First-principles data

At the r2SCAN+SOC level, orthorhombic NaCd2ScF8 [Cmmm] shows a spin splitting ΔE_VB of 0.00 meV, a valence-band spin-splitting constant of 0.00 eV Å, a SOC-induced conduction-band spin splitting of 0.00 meV and a spin-splitting parameter α of the conduction band of 0.00 eV Å.

At the r2SCAN+SOC level, monoclinic K2PbZn2Se4 [C2/m] shows a spin splitting ΔE_VB of 0.00 meV, a valence-band spin-splitting constant of 0.00 eV Å, a SOC-induced conduction-band spin splitting of 0.00 meV and a spin-splitting parameter α of the conduction band of 0.00 eV Å.

According to r2SCAN+SOC, rhombohedral SrGa2Sb2O7 [R32] has a spin splitting ΔE_VB of 0.00 meV and a SOC-induced conduction-band spin splitting of 5 meV.

At the r2SCAN+SOC level, monoclinic RbKSiSeS2 [C2/m] shows a spin splitting ΔE_VB of 0.00 meV, a valence-band spin-splitting constant of 0.00 eV Å, a SOC-induced conduction-band spin splitting of 0.00 meV and a spin-splitting parameter α of the conduction band of 0.00 eV Å.

At the r2SCAN+SOC level, monoclinic Ca2WO5 [P21/c] shows a spin splitting ΔE_VB of 0.00 meV, a valence-band spin-splitting constant of 0.00 eV Å, a SOC-induced conduction-band spin splitting of 0.00 meV and a spin-splitting parameter α of the conduction band of 0.00 eV Å.

At the r2SCAN+SOC level, monoclinic BaGaF5 [P21] shows a spin splitting ΔE_VB of 0.00 meV and a SOC-induced conduction-band spin splitting of 0.00 meV.

At the r2SCAN+SOC level, monoclinic Na5LiCl6 [C2/m] shows a spin splitting ΔE_VB of 0.00 meV, a valence-band spin-splitting constant of 0.00 eV Å, a SOC-induced conduction-band spin splitting of 0.00 meV and a spin-splitting parameter α of the conduction band of 0.00 eV Å.

According to r2SCAN+SOC, RuO4 [C2/c] has a spin splitting ΔE_VB of 0.00 meV, a valence-band spin-splitting constant of 0.00 eV Å, a SOC-induced conduction-band spin splitting of 0.00 meV and a spin-splitting parameter α of the conduction band of 0.00 eV Å.

According to r2SCAN+SOC, monoclinic BaVF7 [P21/m] has a spin splitting ΔE_VB of 0.00 meV, a valence-band spin-splitting constant of 0.00 eV Å, a SOC-induced conduction-band spin splitting of 0.00 meV and a spin-splitting parameter α of the conduction band of 0.00 eV Å.

At the r2SCAN+SOC level, orthorhombic NaAl5Ti2O12 [Pbam] shows a spin splitting ΔE_VB of 0.00 meV, a valence-band spin-splitting constant of 0.00 eV Å, a SOC-induced conduction-band spin splitting of 0.00 meV and a spin-splitting parameter α of the conduction band of 0.00 eV Å.

According to r2SCAN+SOC, layered double perovskite Cs4CdSb2Cl12 has a spin splitting ΔE_VB of 0.00 meV, a valence-band spin-splitting constant of 0.00 eV Å, a SOC-induced conduction-band spin splitting of 0.00 meV and a spin-splitting parameter α of the conduction band of 0.00 eV Å.

At the r2SCAN+SOC level, TaIrSn [F-43m] shows a spin splitting ΔE_VB of 77 meV, a valence-band spin-splitting constant of 0.40 eV Å and a SOC-induced conduction-band spin splitting of 0.00 meV.

According to r2SCAN+SOC, orthorhombic Li2V2O3(PO4)2 [P21212] has a spin splitting ΔE_VB of 0.00 meV and a SOC-induced conduction-band spin splitting of 0.00 meV.

According to r2SCAN+SOC, trigonal Ba3P2O2S6 [P-3m1] has a spin splitting ΔE_VB of 0.00 meV, a valence-band spin-splitting constant of 0.00 eV Å, a SOC-induced conduction-band spin splitting of 0.00 meV and a spin-splitting parameter α of the conduction band of 0.00 eV Å.

According to r2SCAN+SOC, triclinic niobium(V) bromide [P-1] has a spin splitting ΔE_VB of 0.00 meV, a valence-band spin-splitting constant of 0.00 eV Å, a SOC-induced conduction-band spin splitting of 0.00 meV and a spin-splitting parameter α of the conduction band of 0.00 eV Å.

At the r2SCAN+SOC level, Ag2Mg3Br8 [C2/m] shows a spin splitting ΔE_VB of 0.00 meV, a valence-band spin-splitting constant of 0.00 eV Å, a SOC-induced conduction-band spin splitting of 0.00 meV and a spin-splitting parameter α of the conduction band of 0.00 eV Å.

At the r2SCAN+SOC level, CdScInCl6 [P312] shows a spin splitting ΔE_VB of 0.00 meV and a SOC-induced conduction-band spin splitting of 0.00 meV.

According to r2SCAN+SOC, orthorhombic La2(CN2)NI [Cmmm] has a spin splitting ΔE_VB of 0.00 meV, a valence-band spin-splitting constant of 0.00 eV Å, a SOC-induced conduction-band spin splitting of 0.00 meV and a spin-splitting parameter α of the conduction band of 0.00 eV Å.

At the r2SCAN+SOC level, rhombohedral SrAl2Sb2 [R-3m] shows a spin splitting ΔE_VB of 0.00 meV, a valence-band spin-splitting constant of 0.00 eV Å, a SOC-induced conduction-band spin splitting of 0.00 meV and a spin-splitting parameter α of the conduction band of 0.00 eV Å.

According to r2SCAN+SOC, BaAg2Se2 [C2/c] has a spin splitting ΔE_VB of 0.00 meV, a valence-band spin-splitting constant of 0.00 eV Å, a SOC-induced conduction-band spin splitting of 0.00 meV and a spin-splitting parameter α of the conduction band of 0.00 eV Å.

According to r2SCAN+SOC, C24H19NO5S [P1] has a spin splitting ΔE_VB of 0.00 meV and a SOC-induced conduction-band spin splitting of 0.00 meV.

According to r2SCAN+SOC, monoclinic HfZr2S6 [C2/m] has a spin splitting ΔE_VB of 0.00 meV, a valence-band spin-splitting constant of 0.00 eV Å, a SOC-induced conduction-band spin splitting of 0.00 meV and a spin-splitting parameter α of the conduction band of 0.00 eV Å.

According to r2SCAN+SOC, monoclinic La3AuO6 [P2/m] has a spin splitting ΔE_VB of 0.00 meV, a valence-band spin-splitting constant of 0.00 eV Å, a SOC-induced conduction-band spin splitting of 0.00 meV and a spin-splitting parameter α of the conduction band of 0.00 eV Å.

According to r2SCAN+SOC, monoclinic Li2BiSbTe4 [P2/m] has a spin splitting ΔE_VB of 0.00 meV, a valence-band spin-splitting constant of 0.00 eV Å, a SOC-induced conduction-band spin splitting of 0.00 meV and a spin-splitting parameter α of the conduction band of 0.00 eV Å.